DFT results

carbon on oxygen's site in a stack of monoclinic HfO2(010) sandwiched between TiN(001) electrodes with 3.7 more oxygen atoms per nm², 2.2 Å from the outermost electrode layer at interface 1, site with 2 Hf + 1 Ti nearest neighbours, areal density 9.4×10¹³ cm⁻²; r²SCAN (remark: one site in one model; not checked against measurements); formation energy for an electron chemical potential equal to the electrode Fermi level, using graphite and gas-phase O2 molecules as references: 6.77 eV